formula; symmetry; system; method; remark; result
Cu_2/α-cristobalite SiO2(101) with 4.9 single Si–OH groups per nm²; -; lowest total energy among the structures sampled, no cluster-surface reaction; rev-vdW-DF2; "the same calculation in r2SCAN+rVV10 missed its lab check; the intact adatom is only metastable"; "energy released per atom when isolated adatoms aggregate into the cluster (positive if exothermic) 1.16 eV; E_(N−1) + E_1 − E_N (adsorbed clusters and isolated adatom) 2.33 eV"
baddeleyite-type hafnium oxide; -; complex of an oxygen monovacancy and oxygen-site sulfur, charge -1, spin 1/2, on the O site with 3 Hf at a mean 2.08 Å and the O site with 3 Hf at a mean 2.08 Å, about C1 symmetry, nucleus: Hf with 7 O at 2.05 to 2.24 Å, 3.49 Å from the atom with the most spin; DD-PBE0 on HSE06 geometries; "hardly checked against measurements for such a metal; this charge is never the stable one; the orbital term is left out, and may be large; the isotropic part lacks core polarization"; "isotropic hyperfine coupling constant of ¹⁷⁷Hf 12.3 MHz; ¹⁷⁷Hf dipolar HFC A_dip (A∥ = A_iso + 2A_dip) -0.35 MHz"
[WO2(C2H4O2)(OH)(H2O)]⁻(aq); -; "distorted octahedral, singlet, ligand bound by 2 alcohol O; ligand, in any protonation state: ethylene glycol"; B3LYP-D4/C-PCM with no outer waters; -; "shortest bond length from W to the ligand's alcohol O 1.969 Å; longest bond length from W to the ligand's alcohol O 2.041 Å; shortest bond length from W to oxo 1.751 Å; d_max(W=O) 1.766 Å; W–O distance to the hydroxido ligand 1.960 Å; W–OH₂ distance 2.585 Å"
amorphous In-Zn-O with In:Zn = 5:1; -; O atom (bonded to 4 In at 2.18 to 2.28 Å) (the lower in coupling of 2 such), defect-free, melt-quenched sample 6; DFT (r2SCAN); "such values missed their lab check; a learned potential made the glass"; "C_Q(¹⁷O) -2.84 MHz; asymmetry η_Q of the quadrupole coupling tensor 0.40"
dissociation of adsorbed SiCl2I2 into adsorbed SiCl2I and I on the Co/Si-terminated CoSi2(110) surface; -; -; rev-vdW-DF2; not checked against measurements; reaction energy relative to isolated adsorbed species, without coadsorbate interactions -1.51 eV
amorphous Ga-Zn-O with Ga:Zn = 1:2; -; "Ga atom (bonded to 4 O; 3.35 Å from the defect) at an O vacancy with one H 4.0 Å away (charge -1; as H on metal; the missing O was bonded to 1 Ga and 2 Zn; the metals nearest to the vacant site are Zn at 1.4 Å, Zn at 1.7 Å, Ga at 2.1 Å, Ga at 3.1 Å and Zn at 3.2 Å)"; DFT (r2SCAN); "not checked against measurements; a learned potential made the glass; metals trap two of the electrons, and in HSE06 such forms are almost never as stable as charge +1; without the cell's charged background, about 0.2 eV higher per unit of positive charge; with the core hole its sign may differ"; "initial-state ΔBE(Ga 1s) vs. the Ga mean in the defect-free film 0.33 eV; defect-induced initial-state shift in the Ga 1s binding energy of the same atom 0.04 eV"
β-Si3N4(0001) with 6.0 NH2 and 6.0 NH per nm²; -; "C atom (in a molecule with no bond to the surface; bonded to 3 H and N; one of 8 alike) of intact adsorbed Zr(NMe2)4, coverage 0.67 per nm²"; PBEsol ΔSCF on r²SCAN+rVV10 geometries; its lab check passed, but had no case like this; C 1s binding energy (referenced to the vacuum level of the adsorbate-free surface, calibrated to one measured line) 289.83 eV
reaction Rh(CH2CHCH2)3* + O* → Rh(CH2CHCH2)2(CH2CHCH)* + OH* on Rh(211) precovered with 7.9 O per nm²; -; periodic surface cell of 1.78 square nanometres; rev-vdW-DF2; "the barrier may be far too high, as the path may not begin at the reactant's lowest pose; the layer rearranges into a higher form than its reference, and a lower one may exist"; "r(C···H) of the scissile bond in the transition structure 1.21 Å; r(H···O) of the newly forming bond in the transition structure 1.44 Å; imaginary frequency of the transition state (magnitude, rigid slab) 623 1/cm; net adsorbate charge at the transition state from Bader analysis -0.28 e; ZPE correction to E_a,fwd -0.11 eV"
amorphous Ir30Ta45N25 (a-Ir30Ta45N25); -; static configuration from a melt quench; PBEsol + Kubo-Greenwood; "the same calculation in r2SCAN missed its lab check on glasses; a learned potential made the glass"; residual electrical resistivity ρ_res 225 μΩ·cm
SiH2I2 on GaN(0001) with the top Ga atoms 75% OH- and 25% H2O-covered; -; molecular adsorption, coverage 0.95 nm⁻²; r²SCAN+rVV10; "the slab has an unscreened polarization field; the surface is metastable, as it has a lower form; at best metastable, as a reacted form is lower in r2SCAN+rVV10; a bond of the surface opens"; "shortest Si-O bond length between adsorbate and surface 1.79 Å; closest H···I hydrogen-bonding contact, surface O-H as donor 2.54 Å; largest-magnitude change in I-Si bond length on adsorption (signed) 0.348 Å; largest-magnitude change in Si-H bond length on adsorption (signed) 0.009 Å"
SiH(CH3)3* dissociation to Si(CH3)3* + H* on O/Ru(0001) with 9.8 O atoms/nm²; -; periodic surface cell of 1.02 square nanometres; harmonic transition-state theory on r²SCAN+rVV10//rev-vdW-DF2; "the same calculation in rev-vdW-DF2 missed its lab check on clean surfaces' barriers; may be too fast, as any rise to the separated fragments isn't counted"; "log10 k_fwd (s⁻¹) at 200 °C 10.0; log10 k_fwd (s⁻¹) at 300 °C 10.4; log10 k_fwd (s⁻¹) at 400 °C 10.6"
α-Al2O3; R-3c; As on Al's site, net spin 0 μB at charge -2 and 1 μB at charge -3; hybrid DFT (HSE06); "one charge is never the lowest (negative U); from an extrapolated curve; such values missed their lab check"; "reorganization energy in charge state -3, from the optimized geometry of charge state -2 2.05 eV; S_HR in charge state -3, from the geometry of charge state -2 47"
cassiterite (tin dioxide); -; oxygen-site nitrogen, N↑ − N↓ equivalent to 2 μB at q = +3 and 1 μB at q = +2; DFT (r2SCAN); "it has rearranged away from the named sites; one charge is never the lowest (negative U); one charge would lose its carrier to a band; such energies were too low in their lab check"; "vertical optical emission energy, conduction band to defect, charge +3 before capture 0.45 eV; vertical photoionization energy for hole emission from charge state +3 1.33 eV"
bare Cu(100); -; ordered monolayer of the carboxylic acid C12H22O2 (R-COOH → RCOO* + ½ H2, R = undec-10-enyl), 5.26 molecules per nm², 2 per cell; rev-vdW-DF2; "this kind of calculation missed its lab check; such changes were mostly too negative"; work function change upon coating -0.57 eV
diamond cubic Si; Fd-3m; Sb on Si's site next to interstitial C, net spin 0 μB at charge +1 and 1 μB at charge 0; DFT (r2SCAN); such barriers missed their lab check, and real ones can be far lower; Marcus barrier for hole capture in charge state 0 0.11 eV
In-Ga-Zn oxide (amorphous, 1:4:1 metal atomic ratio); -; "In atom (with a share of the trapped electrons; neighbours O at 2.05, 2.14, 2.34 and 2.41 Å; nearest metal Ga at 2.78 Å; 1.84 Å from the defect) at an O vacancy (charge 0; the missing O was bonded to 3 In and 1 Ga; nearest metals Ga at 1.6 Å, In at 1.8 Å, In at 2.6 Å, In at 2.7 Å and Ga at 3.2 Å)"; DFT (r2SCAN); "such values missed their lab check, which had only other elements; a learned potential made the glass; the sign means little, as η is near 1"; "¹¹⁵In C_Q -169 MHz; asymmetry η_Q of the quadrupole coupling tensor 0.90"
octafluorocyclobutane adsorbed on hydroxylated bixbyite Y2O3(111), with 3.1 bridging OH per nm²; -; molecular adsorption, coverage 0.52 nm⁻²; RPBE-D3//r²SCAN+rVV10; not checked against measurements; adsorption energy (negative if bound) -0.27 eV
polar orthorhombic Hf0.5Zr0.5O2 (space group Pca2_1) with 12.5% of the cations replaced by Ta and 6.25% of the anions replaced by N; -; all stresses relaxed to zero, one SQS model Hf14Zr14Ta4O60N4, homogeneous (not domain-wall) switching with polar and spacer layers swapped; r²SCAN+rVV10; -; "mean anion–cation relative displacement 0.574 Å; mean effective charge of an anion over its switching displacement -2.02 e"
atomic H on mixed-terminated (Al/Ni) NiAl(110) pre-dosed with 10.7 H per nm²; -; periodic surface cell of 0.94 square nanometres; RPBE//rev-vdW-DF2; the same calculation in rev-vdW-DF2 missed its lab check on clean surfaces; "energy of formation from H2(g) 0.15 eV; ΔE_ads relative to the clean surface (positive = weaker adsorption) 0.32 eV"
reaction [GaBr(H2O)5]²⁺(aq) + Br⁻(aq) ⇌ [GaBr2(H2O)4]⁺(aq) + H2O; -; -; PBE0-D3(BJ)/SMD//B3LYP-D4 with no outer waters; "the same calculation in ωB97M-V/SMD missed its lab check; the method's mean absolute error on like measurements is 10.0 log units"; log K for binding at 25 °C 8.0
a free-standing (110) film of 8 cation layers cut from monoclinic (P21/c) Hf0.5Zr0.5O2; -; Hf and Zr in alternate planes, with 1 NH3 taken up on each face per 38 Å² cell; r²SCAN+rVV10; "not checked against measurements; sensitive to the arrangement of H; the k-mesh can miss a band edge"; "ionisation potential referenced to the higher of the two faces' vacuum levels 4.82 eV; depth of the valence band maximum below the lower of the two surface vacuum levels 4.65 eV"
indium phosphide; -; complex of phosphorus-site oxygen and phosphorus-site oxygen, charge 0, C2v symmetry, local vibrational mode: the highest of 5, shared by the defect's O and O; PBEsol at r²SCAN's lattice; -; harmonic vibrational frequency (64-site supercell, single k-point) 381 1/cm
β-Ga2O3; C2/m; Ca on Ga's site, charge 0, spin 1/2, on the Ga site with 6 O at a mean 2.00 Å, about C1 symmetry, nucleus: Ga with 6 O at 1.94 to 2.07 Å, 2.07 Å from the atom with the most spin; r²SCAN on HSE06 geometries; "the isotropic part lacks core polarization; in a test radical the isotropic part was over 25% off the all-electron value"; "A_iso(⁶⁹Ga) -44.3 MHz; ⁶⁹Ga anisotropic hyperfine parameter b (A∥ = a + 2b) -0.54 MHz"
interstitial H in amorphous In-Sn oxide (In:Sn = 5:1); -; 155-atom sample no. 1; DFT (r2SCAN); "a learned potential made the glass; not checked against measurements"; "all-O-site mean energy relative to the global minimum found, q = +1 0.92 eV; σ_E over all O sites, q = +1 0.44 eV"
gas-phase DEA to Nb(iPr)Cl4 giving NbCl4⁻ + the isopropyl radical; -; -; PBE0-D3(BJ)//ωB97X-D3(BJ); not checked against measurements; thermodynamic threshold energy at 0 K -1.20 eV
Hf segregated to the Σ3(110) twist grain boundary of bcc Mo; -; solute at the most compressed Mo site of the GB, 1 atom per 0.84 nm²; DFT (r2SCAN); this method missed its lab check; energy change on moving the solute from a substitutional site in bulk Mo to the segregation site 0.10 eV
4H-silicon carbide; -; complex of silicon-site titanium and silicon-site beryllium, 4H polytype, charge -2, on the Si site with 4 C at 1.89 to 1.90 Å and the Si site with 4 C at 1.88 to 1.89 Å, atom: Ti with 4 C at 1.93 to 2.09 Å, part of the defect; PBEsol ΔSCF on r²SCAN geometries; such values missed their lab check, which had only other elements; Ti 2p binding energy minus that of titanium substituting for silicon in charge state 0 -1.05 eV
amorphous Ga-Zn-O with Ga:Zn = 5:1; -; "O atom (bonded to 3 Ga; 3.04 Å from the defect) at interstitial H (charge -1; as a hydroxyl; nearest metals Ga at 2.3 Å, Ga at 2.6 Å, Ga at 2.7 Å, Zn at 3.0 Å and Ga at 3.2 Å)"; HSE06 on r²SCAN geometries; "such values missed their lab check; a learned potential made the glass; metals trap two of the electrons; includes a lasting rearrangement of the glass; the sign means little, as η is near 1"; C_Q(¹⁷O) 4.13 MHz